Relaxed structures from a DFT study of these cases:
- a 2-atom Fe cluster on Ru(0001), with a full layer of H in fcc hollows
- a single Fe adatom on Ru(0001), with a full layer of H in fcc hollows
- a 3-atom Fe cluster on Ru(0001), with a full layer of H in fcc hollows

They can include metastable forms and reference structures, such as a clean host or a free molecule. Learned potentials proposed many of the starting structures, and made any amorphous part.

A slab (FeH16Ru64, net moment 5.5 μB), relaxed in r2SCAN+rVV10 with the first 32 atoms held:
81
Lattice="10.788 0 0 -5.394 9.3427 0 0 0 25.9" pbc="T T F"
Ru -0.002 1.559 2
Ru 2.695 1.559 2
Ru 5.392 1.559 2
Ru 8.089 1.559 2
Ru -1.35 3.894 2
Ru 1.347 3.894 2
Ru 4.044 3.894 2
Ru 6.741 3.894 2
Ru -2.699 6.23 2
Ru -0.002 6.23 2
Ru 2.695 6.23 2
Ru 5.392 6.23 2
Ru -4.047 8.566 2
Ru -1.35 8.566 2
Ru 1.347 8.566 2
Ru 4.044 8.566 2
Ru 1.347 0.78 4.126
Ru 4.044 0.78 4.126
Ru 6.741 0.78 4.126
Ru 9.438 0.78 4.126
Ru -0.002 3.116 4.126
Ru 2.695 3.116 4.126
Ru 5.392 3.116 4.126
Ru 8.089 3.116 4.126
Ru -1.35 5.452 4.126
Ru 1.347 5.452 4.126
Ru 4.044 5.452 4.126
Ru 6.741 5.452 4.126
Ru -2.699 7.787 4.126
Ru -0.002 7.787 4.126
Ru 2.695 7.787 4.126
Ru 5.392 7.787 4.126
Ru -0.01 1.565 6.231
Ru 2.708 1.567 6.214
Ru 5.394 1.554 6.233
Ru 8.095 1.556 6.243
Ru -1.349 3.892 6.236
Ru 1.342 3.897 6.234
Ru 4.043 3.895 6.227
Ru 6.745 3.895 6.233
Ru -2.701 6.239 6.242
Ru -0.007 6.233 6.232
Ru 2.691 6.233 6.234
Ru 5.391 6.214 6.214
Ru -4.046 8.565 6.209
Ru -1.36 8.563 6.242
Ru 1.349 8.566 6.236
Ru 4.034 8.57 6.231
Ru 1.375 0.85 8.286
Ru 4.071 0.792 8.34
Ru 6.741 0.777 8.344
Ru -0.009 3.143 8.345
Ru 2.7 3.121 8.335
Ru 5.385 3.12 8.34
Ru 8.092 3.117 8.344
Ru 4.041 5.445 8.335
Ru 6.744 5.422 8.34
Ru -1.354 5.463 8.347
Ru 1.345 5.452 8.343
Ru 5.346 7.728 8.286
Ru -0.014 7.785 8.347
Ru 2.668 7.78 8.346
Ru -2.728 7.804 8.418
Ru 9.496 0.747 8.474
H 2.686 0.028 9.444
H 5.389 0.004 9.385
H 8.089 0.031 9.383
H 1.342 2.345 9.377
H 4.048 2.341 9.385
H 6.747 2.334 9.37
H 9.413 2.323 9.383
H -0.006 4.677 9.385
H 2.701 4.67 9.374
H 5.391 4.667 9.385
H 8.086 4.675 9.385
H -1.377 7.024 9.4
H 1.341 7.011 9.385
H 4.035 7.009 9.378
H 6.714 7.005 9.445
H 10.064 0.417 10.07
Fe -4.55 8.856 10.182

A slab (FeH16Ru64, net moment 5.7 μB), relaxed in r2SCAN+rVV10 with the first 32 atoms held:
81
Lattice="10.788 0 0 -5.394 9.3427 0 0 0 25.9" pbc="T T F"
Ru -0.002 1.559 2
Ru 2.695 1.559 2
Ru 5.392 1.559 2
Ru 8.089 1.559 2
Ru -1.35 3.894 2
Ru 1.347 3.894 2
Ru 4.044 3.894 2
Ru 6.741 3.894 2
Ru -2.699 6.23 2
Ru -0.002 6.23 2
Ru 2.695 6.23 2
Ru 5.392 6.23 2
Ru -4.047 8.566 2
Ru -1.35 8.566 2
Ru 1.347 8.566 2
Ru 4.044 8.566 2
Ru 1.347 0.78 4.126
Ru 4.044 0.78 4.126
Ru 6.741 0.78 4.126
Ru 9.438 0.78 4.126
Ru -0.002 3.116 4.126
Ru 2.695 3.116 4.126
Ru 5.392 3.116 4.126
Ru 8.089 3.116 4.126
Ru -1.35 5.452 4.126
Ru 1.347 5.452 4.126
Ru 4.044 5.452 4.126
Ru 6.741 5.452 4.126
Ru -2.699 7.787 4.126
Ru -0.002 7.787 4.126
Ru 2.695 7.787 4.126
Ru 5.392 7.787 4.126
Ru 0.001 1.558 6.231
Ru 2.692 1.559 6.233
Ru 5.391 1.558 6.226
Ru 8.088 1.559 6.227
Ru -1.35 3.895 6.233
Ru 1.346 3.894 6.231
Ru 4.042 3.895 6.233
Ru 6.741 3.896 6.226
Ru -2.699 6.233 6.233
Ru -0.003 6.231 6.232
Ru 2.695 6.231 6.232
Ru 5.391 6.233 6.234
Ru -4.047 8.565 6.216
Ru -1.353 8.565 6.233
Ru 1.347 8.565 6.233
Ru 4.045 8.564 6.232
Ru 4.062 0.793 8.341
Ru 6.74 0.779 8.339
Ru 9.416 0.793 8.338
Ru -0.004 3.127 8.344
Ru 2.696 3.127 8.343
Ru 5.39 3.117 8.338
Ru 8.09 3.117 8.339
Ru -1.343 5.446 8.343
Ru 4.035 5.445 8.343
Ru 6.739 5.429 8.341
Ru 1.346 5.452 8.339
Ru 0.007 7.784 8.343
Ru 2.685 7.784 8.344
Ru 1.346 0.824 8.368
Ru -2.661 7.766 8.37
Ru 5.354 7.766 8.368
H 5.398 0.011 9.38
H 8.081 0.011 9.38
H 1.346 2.347 9.397
H 4.054 2.34 9.381
H 6.74 2.338 9.367
H 9.426 2.34 9.38
H -0.007 4.67 9.385
H 2.699 4.671 9.385
H 5.396 4.663 9.38
H 8.084 4.663 9.38
H -1.341 7.003 9.398
H 1.346 7.015 9.385
H 4.036 7.005 9.397
H 2.806 0.07 9.47
H 10.677 0.064 9.464
H 6.737 6.879 9.47
Fe -4.047 8.566 10.247

A slab (FeH16Ru64, net moment 3.6 μB), relaxed in RPBE with the first 32 atoms held:
81
Lattice="10.788 0 0 -5.394 9.3427 0 0 0 25.9" pbc="T T F"
Ru -0.002 1.559 2
Ru 2.695 1.559 2
Ru 5.392 1.559 2
Ru 8.089 1.559 2
Ru -1.35 3.894 2
Ru 1.347 3.894 2
Ru 4.044 3.894 2
Ru 6.741 3.894 2
Ru -2.699 6.23 2
Ru -0.002 6.23 2
Ru 2.695 6.23 2
Ru 5.392 6.23 2
Ru -4.047 8.566 2
Ru -1.35 8.566 2
Ru 1.347 8.566 2
Ru 4.044 8.566 2
Ru 1.347 0.78 4.126
Ru 4.044 0.78 4.126
Ru 6.741 0.78 4.126
Ru 9.438 0.78 4.126
Ru -0.002 3.116 4.126
Ru 2.695 3.116 4.126
Ru 5.392 3.116 4.126
Ru 8.089 3.116 4.126
Ru -1.35 5.452 4.126
Ru 1.347 5.452 4.126
Ru 4.044 5.452 4.126
Ru 6.741 5.452 4.126
Ru -2.699 7.787 4.126
Ru -0.002 7.787 4.126
Ru 2.695 7.787 4.126
Ru 5.392 7.787 4.126
Ru -0.009 1.562 6.283
Ru 2.705 1.565 6.263
Ru 5.393 1.554 6.282
Ru 8.095 1.556 6.292
Ru -1.35 3.892 6.285
Ru 1.342 3.895 6.283
Ru 4.044 3.895 6.274
Ru 6.745 3.896 6.282
Ru -2.7 6.239 6.29
Ru -0.006 6.233 6.279
Ru 2.692 6.234 6.284
Ru 5.392 6.219 6.264
Ru -4.047 8.566 6.256
Ru -1.358 8.563 6.29
Ru 1.349 8.567 6.285
Ru 4.038 8.57 6.283
Ru 1.37 0.841 8.386
Ru 4.064 0.789 8.435
Ru 6.743 0.777 8.437
Ru -0.01 3.139 8.437
Ru 2.698 3.12 8.427
Ru 5.385 3.12 8.434
Ru 8.093 3.116 8.437
Ru 4.042 5.447 8.427
Ru 6.743 5.429 8.435
Ru -1.354 5.462 8.438
Ru 1.345 5.453 8.437
Ru 5.352 7.737 8.386
Ru -0.013 7.785 8.438
Ru 2.671 7.783 8.438
Ru -2.722 7.801 8.514
Ru 9.482 0.755 8.594
H 5.39 0.003 9.494
H 8.079 0.027 9.514
H 1.344 2.349 9.489
H 4.048 2.342 9.495
H 6.744 2.336 9.482
H 9.411 2.333 9.514
H -0.005 4.678 9.494
H 2.7 4.67 9.484
H 5.391 4.667 9.495
H 8.087 4.675 9.494
H -1.37 7.02 9.514
H 1.341 7.009 9.495
H 4.033 7.005 9.489
H 2.686 0.016 9.575
H 6.724 7.01 9.575
H 10.062 0.42 10.209
Fe -4.559 8.861 10.314

A slab (Fe2H16Ru64, net moment 8.1 μB), relaxed in r2SCAN+rVV10 with the first 32 atoms held:
82
Lattice="10.788 0 0 -5.394 9.3427 0 0 0 25.9" pbc="T T F"
Ru -0.002 1.559 2
Ru 2.695 1.559 2
Ru 5.392 1.559 2
Ru 8.089 1.559 2
Ru -1.35 3.894 2
Ru 1.347 3.894 2
Ru 4.044 3.894 2
Ru 6.741 3.894 2
Ru -2.699 6.23 2
Ru -0.002 6.23 2
Ru 2.695 6.23 2
Ru 5.392 6.23 2
Ru -4.047 8.566 2
Ru -1.35 8.566 2
Ru 1.347 8.566 2
Ru 4.044 8.566 2
Ru 1.347 0.78 4.126
Ru 4.044 0.78 4.126
Ru 6.741 0.78 4.126
Ru 9.438 0.78 4.126
Ru -0.002 3.116 4.126
Ru 2.695 3.116 4.126
Ru 5.392 3.116 4.126
Ru 8.089 3.116 4.126
Ru -1.35 5.452 4.126
Ru 1.347 5.452 4.126
Ru 4.044 5.452 4.126
Ru 6.741 5.452 4.126
Ru -2.699 7.787 4.126
Ru -0.002 7.787 4.126
Ru 2.695 7.787 4.126
Ru 5.392 7.787 4.126
Ru -0.005 1.56 6.236
Ru 2.695 1.557 6.22
Ru 5.391 1.562 6.234
Ru 8.085 1.557 6.233
Ru -1.352 3.892 6.236
Ru 1.341 3.893 6.234
Ru 4.045 3.894 6.225
Ru 6.738 3.892 6.235
Ru -2.701 6.228 6.235
Ru -0.005 6.232 6.218
Ru 2.694 6.232 6.224
Ru 5.399 6.234 6.215
Ru -4.051 8.566 6.235
Ru -1.349 8.567 6.241
Ru 1.349 8.564 6.234
Ru 4.039 8.565 6.236
Ru 1.348 0.779 8.339
Ru 4.038 0.759 8.337
Ru 6.746 0.783 8.346
Ru 9.431 0.783 8.344
Ru 2.665 3.112 8.343
Ru 8.088 3.11 8.344
Ru 1.325 5.43 8.341
Ru -1.351 5.454 8.339
Ru 4.064 5.463 8.322
Ru 6.755 5.463 8.339
Ru -2.707 7.783 8.343
Ru -0.022 7.793 8.337
Ru 5.409 7.795 8.339
Ru -0.007 3.114 8.352
Ru 5.389 3.115 8.394
Ru 2.691 7.786 8.393
H 0.006 0.005 9.373
H -1.348 2.34 9.384
H 6.722 2.338 9.396
H 1.36 2.36 9.396
H 5.446 4.627 9.439
H -2.694 4.678 9.373
H 0.024 4.674 9.396
H -1.352 7.013 9.382
H 1.35 7.017 9.448
H 6.734 7.006 9.396
H 4.033 7.082 9.441
H -2.696 9.341 9.382
H -0.011 9.339 9.378
H 2.685 9.328 9.396
H 4.063 2.318 9.454
Fe 3.8 3.948 10.371
Fe 2.667 5.942 10.353
H 3.298 4.986 11.645

A slab (Fe2H16Ru64, net moment 5.9 μB), relaxed in RPBE with the first 32 atoms held:
82
Lattice="10.788 0 0 -5.394 9.3427 0 0 0 25.9" pbc="T T F"
Ru -0.002 1.559 2
Ru 2.695 1.559 2
Ru 5.392 1.559 2
Ru 8.089 1.559 2
Ru -1.35 3.894 2
Ru 1.347 3.894 2
Ru 4.044 3.894 2
Ru 6.741 3.894 2
Ru -2.699 6.23 2
Ru -0.002 6.23 2
Ru 2.695 6.23 2
Ru 5.392 6.23 2
Ru -4.047 8.566 2
Ru -1.35 8.566 2
Ru 1.347 8.566 2
Ru 4.044 8.566 2
Ru 1.347 0.78 4.126
Ru 4.044 0.78 4.126
Ru 6.741 0.78 4.126
Ru 9.438 0.78 4.126
Ru -0.002 3.116 4.126
Ru 2.695 3.116 4.126
Ru 5.392 3.116 4.126
Ru 8.089 3.116 4.126
Ru -1.35 5.452 4.126
Ru 1.347 5.452 4.126
Ru 4.044 5.452 4.126
Ru 6.741 5.452 4.126
Ru -2.699 7.787 4.126
Ru -0.002 7.787 4.126
Ru 2.695 7.787 4.126
Ru 5.392 7.787 4.126
Ru -0.004 1.558 6.282
Ru 2.696 1.558 6.268
Ru 5.391 1.561 6.28
Ru 8.086 1.557 6.277
Ru -1.352 3.892 6.282
Ru 1.344 3.893 6.285
Ru 4.045 3.894 6.273
Ru 6.738 3.892 6.282
Ru -2.701 6.227 6.282
Ru -0.002 6.231 6.269
Ru 2.696 6.231 6.273
Ru 5.397 6.233 6.266
Ru -4.051 8.565 6.282
Ru -1.349 8.567 6.291
Ru 1.348 8.563 6.281
Ru 4.04 8.565 6.281
Ru 1.348 0.779 8.43
Ru 4.04 0.761 8.429
Ru 6.745 0.783 8.435
Ru 9.433 0.782 8.435
Ru -0.007 3.113 8.442
Ru 2.671 3.114 8.442
Ru 8.089 3.111 8.435
Ru 1.332 5.433 8.441
Ru -1.351 5.453 8.431
Ru 4.055 5.458 8.423
Ru 6.752 5.46 8.431
Ru -2.707 7.782 8.437
Ru -0.02 7.793 8.43
Ru 5.405 7.793 8.431
Ru 5.388 3.113 8.496
Ru 2.69 7.786 8.496
H 0.004 0.005 9.484
H -1.349 2.339 9.493
H 6.727 2.337 9.507
H 1.352 2.358 9.504
H -2.694 4.676 9.485
H 0.019 4.668 9.503
H -1.354 7.01 9.492
H 6.732 7.005 9.504
H -2.699 9.341 9.492
H -0.008 9.341 9.488
H 2.687 9.333 9.507
H 4.068 2.335 9.581
H 5.458 4.612 9.567
H 1.358 7.023 9.576
H 4.024 7.099 9.566
Fe 3.801 3.984 10.511
Fe 2.663 5.969 10.506
H 3.203 4.962 11.795

A slab (Fe3H16Ru64, net moment 10.7 μB), relaxed in r2SCAN+rVV10 with the first 32 atoms held:
83
Lattice="10.788 0 0 -5.394 9.3427 0 0 0 25.9" pbc="T T F"
Ru -0.002 1.559 2
Ru 2.695 1.559 2
Ru 5.392 1.559 2
Ru 8.089 1.559 2
Ru -1.35 3.894 2
Ru 1.347 3.894 2
Ru 4.044 3.894 2
Ru 6.741 3.894 2
Ru -2.699 6.23 2
Ru -0.002 6.23 2
Ru 2.695 6.23 2
Ru 5.392 6.23 2
Ru -4.047 8.566 2
Ru -1.35 8.566 2
Ru 1.347 8.566 2
Ru 4.044 8.566 2
Ru 1.347 0.78 4.126
Ru 4.044 0.78 4.126
Ru 6.741 0.78 4.126
Ru 9.438 0.78 4.126
Ru -0.002 3.116 4.126
Ru 2.695 3.116 4.126
Ru 5.392 3.116 4.126
Ru 8.089 3.116 4.126
Ru -1.35 5.452 4.126
Ru 1.347 5.452 4.126
Ru 4.044 5.452 4.126
Ru 6.741 5.452 4.126
Ru -2.699 7.787 4.126
Ru -0.002 7.787 4.126
Ru 2.695 7.787 4.126
Ru 5.392 7.787 4.126
Ru 0.007 1.566 6.212
Ru 2.692 1.556 6.24
Ru 5.385 1.562 6.218
Ru 8.085 1.563 6.228
Ru -1.353 3.893 6.231
Ru 1.343 3.896 6.244
Ru 4.049 3.892 6.243
Ru 6.742 3.894 6.235
Ru -2.697 6.227 6.229
Ru 0.001 6.233 6.232
Ru 2.695 6.228 6.22
Ru 5.39 6.23 6.228
Ru -4.047 8.562 6.231
Ru -1.347 8.563 6.238
Ru 1.349 8.565 6.242
Ru 4.044 8.562 6.236
Ru 1.33 0.774 8.322
Ru 4.03 0.794 8.341
Ru 6.725 0.798 8.34
Ru 9.475 0.79 8.305
Ru 0.015 3.111 8.338
Ru 2.698 3.106 8.348
Ru 5.382 3.12 8.34
Ru 1.351 5.436 8.339
Ru 4.043 5.428 8.335
Ru 6.744 5.45 8.34
Ru -1.356 5.454 8.34
Ru -2.715 7.788 8.345
Ru 5.419 7.781 8.344
Ru 8.092 3.103 8.391
Ru -0.01 7.774 8.386
Ru 2.714 7.783 8.401
H 2.68 0.005 9.368
H 1.335 2.33 9.384
H 4.045 2.329 9.399
H 0.003 4.667 9.369
H 2.693 4.669 9.387
H 5.388 4.671 9.381
H 8.09 4.656 9.386
H -4.06 7.042 9.403
H -1.345 7.012 9.389
H 4.112 7.022 9.445
H -0.083 9.285 9.422
H -1.388 2.412 9.461
H 6.813 2.376 9.475
H 1.313 7.02 9.47
Fe 4.085 8.733 10.347
Fe 1.524 8.691 10.417
Fe 8.163 1.297 10.46
H 9.497 0.726 11.388
H 6.996 0.629 11.533

A slab (Fe3H16Ru64, net moment 10.1 μB), relaxed in r2SCAN+rVV10 with the first 32 atoms held:
83
Lattice="10.788 0 0 -5.394 9.3427 0 0 0 25.9" pbc="T T F"
Ru -0.002 1.559 2
Ru 2.695 1.559 2
Ru 5.392 1.559 2
Ru 8.089 1.559 2
Ru -1.35 3.894 2
Ru 1.347 3.894 2
Ru 4.044 3.894 2
Ru 6.741 3.894 2
Ru -2.699 6.23 2
Ru -0.002 6.23 2
Ru 2.695 6.23 2
Ru 5.392 6.23 2
Ru -4.047 8.566 2
Ru -1.35 8.566 2
Ru 1.347 8.566 2
Ru 4.044 8.566 2
Ru 1.347 0.78 4.126
Ru 4.044 0.78 4.126
Ru 6.741 0.78 4.126
Ru 9.438 0.78 4.126
Ru -0.002 3.116 4.126
Ru 2.695 3.116 4.126
Ru 5.392 3.116 4.126
Ru 8.089 3.116 4.126
Ru -1.35 5.452 4.126
Ru 1.347 5.452 4.126
Ru 4.044 5.452 4.126
Ru 6.741 5.452 4.126
Ru -2.699 7.787 4.126
Ru -0.002 7.787 4.126
Ru 2.695 7.787 4.126
Ru 5.392 7.787 4.126
Ru -0.008 1.562 6.212
Ru 2.695 1.56 6.237
Ru 5.398 1.562 6.212
Ru 8.089 1.556 6.237
Ru -1.348 3.896 6.237
Ru 1.348 3.894 6.234
Ru 4.042 3.894 6.234
Ru 6.738 3.896 6.237
Ru -2.699 6.223 6.212
Ru -0.001 6.232 6.234
Ru 2.695 6.23 6.229
Ru 5.392 6.232 6.234
Ru -4.048 8.566 6.237
Ru -1.35 8.565 6.237
Ru 1.345 8.565 6.234
Ru 4.045 8.565 6.234
Ru 1.318 0.797 8.35
Ru 4.073 0.797 8.35
Ru 6.753 0.792 8.336
Ru 9.426 0.792 8.336
Ru -0.018 3.12 8.336
Ru 5.409 3.12 8.336
Ru 8.089 3.116 8.344
Ru -1.355 5.435 8.336
Ru 6.745 5.435 8.336
Ru 1.355 5.456 8.338
Ru 4.036 5.456 8.338
Ru -2.699 7.754 8.35
Ru 2.695 7.778 8.338
Ru 2.695 3.131 8.389
Ru 0.012 7.779 8.389
Ru 5.379 7.78 8.389
H 8.089 0.014 9.369
H 6.743 2.338 9.389
H 9.436 2.339 9.389
H -0.013 4.667 9.369
H 2.695 4.661 9.398
H 5.403 4.667 9.369
H 8.09 4.671 9.39
H 1.337 7.015 9.398
H 4.054 7.015 9.398
H 1.371 2.416 9.461
H 4.02 2.417 9.461
H -1.267 6.99 9.462
H 6.659 6.99 9.461
H 0.055 9.283 9.462
H 5.336 9.284 9.461
Fe 2.696 1.359 10.384
Fe -3.874 8.665 10.383
Fe -1.522 8.665 10.382
H 2.696 0.001 11.579

A slab (Fe3H16Ru64, net moment 8.4 μB), relaxed in RPBE with the first 32 atoms held:
83
Lattice="10.788 0 0 -5.394 9.3427 0 0 0 25.9" pbc="T T F"
Ru -0.002 1.559 2
Ru 2.695 1.559 2
Ru 5.392 1.559 2
Ru 8.089 1.559 2
Ru -1.35 3.894 2
Ru 1.347 3.894 2
Ru 4.044 3.894 2
Ru 6.741 3.894 2
Ru -2.699 6.23 2
Ru -0.002 6.23 2
Ru 2.695 6.23 2
Ru 5.392 6.23 2
Ru -4.047 8.566 2
Ru -1.35 8.566 2
Ru 1.347 8.566 2
Ru 4.044 8.566 2
Ru 1.347 0.78 4.126
Ru 4.044 0.78 4.126
Ru 6.741 0.78 4.126
Ru 9.438 0.78 4.126
Ru -0.002 3.116 4.126
Ru 2.695 3.116 4.126
Ru 5.392 3.116 4.126
Ru 8.089 3.116 4.126
Ru -1.35 5.452 4.126
Ru 1.347 5.452 4.126
Ru 4.044 5.452 4.126
Ru 6.741 5.452 4.126
Ru -2.699 7.787 4.126
Ru -0.002 7.787 4.126
Ru 2.695 7.787 4.126
Ru 5.392 7.787 4.126
Ru 0.001 1.562 6.262
Ru 2.694 1.556 6.288
Ru 5.389 1.559 6.267
Ru 8.085 1.563 6.278
Ru -1.353 3.894 6.278
Ru 1.343 3.897 6.293
Ru 4.049 3.893 6.292
Ru 6.744 3.895 6.283
Ru -2.697 6.228 6.274
Ru 0 6.234 6.281
Ru 2.696 6.23 6.268
Ru 5.393 6.231 6.275
Ru -4.046 8.562 6.28
Ru -1.346 8.563 6.286
Ru 1.35 8.564 6.29
Ru 4.043 8.563 6.284
Ru 1.332 0.774 8.412
Ru 4.035 0.792 8.432
Ru 6.731 0.795 8.448
Ru 9.47 0.785 8.41
Ru 0.013 3.111 8.428
Ru 2.7 3.109 8.443
Ru 5.386 3.12 8.43
Ru 1.352 5.438 8.43
Ru 4.044 5.432 8.425
Ru -1.355 5.455 8.43
Ru 6.746 5.452 8.431
Ru -2.712 7.788 8.434
Ru 5.413 7.788 8.443
Ru 8.094 3.105 8.49
Ru -0.003 7.778 8.488
Ru 2.712 7.777 8.499
H 2.681 0.005 9.477
H 1.335 2.331 9.49
H 4.048 2.329 9.504
H 0.004 4.668 9.477
H 2.694 4.672 9.495
H 5.39 4.672 9.487
H 8.092 4.66 9.498
H -4.061 7.048 9.509
H -1.343 7.012 9.499
H 6.824 2.373 9.61
H 9.398 2.406 9.596
H 1.312 7.024 9.601
H 4.113 7.03 9.575
H -0.087 9.283 9.557
Fe 4.083 8.742 10.485
Fe 8.166 1.32 10.605
Fe 1.519 8.703 10.552
H 9.446 0.706 11.569
H 7.003 0.642 11.668
